DFT results

According to r2SCANh, trigonal Al5La3O14Sn in P321 has a calculated E_gap of 5.6 eV.
According to HSE06 hybrid DFT, monoclinic Al2S6Y3 in C2/m (remark: doubtful: it includes the strain energy of another functional's geometry) has an excess enthalpy over a mechanical mixture of C2/m Al5S6 and C2/m Y5S6 of 129.3 meV atom⁻¹.
According to DFT-LDA, trigonal Co2Fe3Mn in P-3m1 has a volume of 11 Å^3/atom.
According to HSE06 hybrid DFT, tetragonal GaRu3Ti2 in P4/mmm has a near-Fermi-level density of states (DOS, window half-width ≈ 0.2 eV) of 0.343 states/eV per atom.
At the r2SCAN meta-GGA level, a neutral O interstitial in PNO in I212121 (48-atom cell) shows a calculated widest DOS gap near the Fermi level EF of 4.942 eV and a calculated HOMO-LUMO gap of 4.942 eV.
At the PET-OMat-S (machine-learned potential) level, tetragonal AgPdSc in I4mm (remark: without LO-TO splitting) shows a highest optical phonon frequency at Γ of 214 1/cm.
At the GGA-PBEsol level, a neutral Sn interstitial in Ca2Ir2InSn3 in Cm (32-atom cell) shows a near-Fermi-level density of states (DOS, window half-width ≈ 0.4 eV) of 0.361 states/eV per atom.
According to r2SCAN+rVV10, CoI2O6 in P21 (remark: doubtful: it includes the strain energy of another functional's geometry) has a formation energy of -0.7 eV atom⁻¹. Experimentally, CoI2O6 (phase not stated) has a formation enthalpy of -520.2 kJ/mol (298.15 K).